triclinic Mo₂OsTe₄ (P1̄) | HSE06 | ΔE_f -0.3 eV per atom
orthorhombic In₄NAs₃ (Amm2), neutral In on the As site (site 1 of 2), vs. pure elements, 32 atoms/cell | PET-OMAD-S (machine-learned potential) | formation energy 1.5 eV
orthorhombic SrCaHgP₂ (Cmc2₁), (110) facet, film 12.3 angstroms in thickness | HSE06 | surface energy per unit area 0.9 J m-2
Fr2AgTlI6 (Fm-3m), Mg substituting for Tl, 1 in 4 | PBEsol (remark: doubtful) | energy of substitution -1.3 eV
AuCu (P-3m1) | r2SCAN+rVV10 (remark: doubtful) | density of states N(E) averaged over approximately E_F ± 0.4 eV 0.303 states/eV per atom
tetragonal CsKPdH₂ (I4mm) | HSEsol | calculated bandgap energy 1.6 eV
orthorhombic Ru₂TaVO₈ (Imm2) | HSE06 | ΔE_f -1.9 eV per atom
orthorhombic ordered Cd₀.₇₅Hg₀.₂₅Se₀.₅Te₀.₅ (Amm2), neutral Se on the Hg site, vs. pure elements, 32 atoms/cell | SevenNet-0 (machine-learned potential) | formation energy 0.9 eV
monoclinic ordered GeS₁.₅Se₀.₅ (Cm) | M05 | calculated maximum gap around the Fermi energy 3.589 eV | calculated HOMO-LUMO energy gap ΔE_HL 3.589 eV
hexagonal Sc₅Bi₃S (P6₃/mcm), W on the Bi site, W doping level: 5.56% | r²SCAN | a-axis length 8.605 Å | cell parameter along the c axis 6.296 Å | mean dopant–neighbour distance over the 13 closest atoms 3.161 Å | relative change in volume per atom -0.166 %
Y2AuIn8 (Cmmm) | SG4 | density of states N(E) averaged over approximately E_F ± 0.4 eV 0.412 states/eV per atom
tetragonal Cs₂US₄ (I4/mmm), Ta on the U site, 1-in-5 replacement | M05 (remark: doubtful) | total spin moment per cell 1 Bohr magnetons
monoclinic GaAlS₂Se (Cm), (010) facet, film 5.6 angstroms in thickness | HISS (remark: doubtful: it includes the strain energy of another functional's geometry) | surface energy per unit area 0.5 J m-2
rhombohedral RuNi₂Cu₂ (R3̄m), (101̄1) facet, film 6.6 angstroms in thickness | r²SCAN | surface energy per unit area 2.3 J m-2
Mg4Sc4Sn4PN11 (P1), far pair | PBEsol | defect pairing energy (negative when pairing is favourable) -0.658 eV
MoInO4 (P21/c), N substituting for O (site 1 of 4), 1 in 32 | r²SCAN | energy of substitution 3.1 eV
Mo3S2SeTe3 (Cm), sheet, 2 layers | HSE06 (remark: doubtful) | conduction band minimum below the vacuum level 4.6 eV
PtPdTe4 (C2/m), (110) surface, 4.0 Å film | r2SCAN+D3(BJ) | density of states N(E) averaged over approximately E_F ± 0.2 eV 0.653 states/eV per atom
Pt3Cu2 (P4/m), (110) surface, 12.9 Å film | PBEsol | density of states N(E) averaged over approximately E_F ± 0.2 eV 0.983 states/eV per atom
monoclinic MgZn₂Te₃ (Cc), Se on the Te site (site 3 of 3), 1-in-18 replacement | PET-OMAD-S (machine-learned potential) | energy of substitution -0.5 eV
delafossite PtCoO₂, Al on the Pt site, 1-in-7 replacement | PBEsol | energy of substitution -2.7 eV
Hf3TiN4 (P4/mmm), neutral N vacancy (next to 2 Hf and 4 Ti), 32-atom cell, from the pure elements | SG4 (remark: doubtful: it includes the strain energy of another functional's geometry) | formation energy 2.9 eV
hexagonal Mg₃Y₃CuGe₂ (P6̄2m) | WC (remark: doubtful: it includes the strain energy of another functional's geometry) | ΔE_f -0.6 eV per atom
tetragonal CoPtPdNi (I4̄m2) | vdW-DF-cx | calculated bandgap energy 0.0 eV
tetragonal CaZn₂GaAl (I4̄m2), (100) facet, film 4.1 angstroms in thickness | EV93 | WF 3.2 eV
trigonal LaZn₂As₂ (P3̄m1) | LDA | density of states N(E) averaged over approximately E_F ± 0.2 eV 0.387 states/eV per atom
delta′-SrSiO₃ (P2₁/c) | SevenNet-l3i5 (machine-learned potential) | ΔE_f -3.0 eV per atom [observed: SrSiO3 (C2/c): formation enthalpy = -1633.9 kJ/mol (298 K)]
AgCuHgGeS4 (I-4), Ni substituting for Cu, 1 in 4 | HSE06 (remark: doubtful: it includes the strain energy of another functional's geometry) | energy of substitution 0.0 eV
monoclinic Mg₄Pd₂Sn₅ (P2/m) | HSE06 | density of states N(E) averaged over approximately E_F ± 0.4 eV 0.325 states/eV per atom
hexagonal Ag₂V₃S₆Se (P6̄2m) | LDA | calculated bandgap energy 0.0 eV
monoclinic SrPbTi₆O₁₄ (Pm) | r²SCAN | calculated bandgap energy 2.2 eV
tetragonal Mg₄AlSn (P4/mmm), (101) facet, film 3.9 angstroms in thickness | PBEsol | density of states N(E) averaged over approximately E_F ± 0.2 eV 0.566 states/eV per atom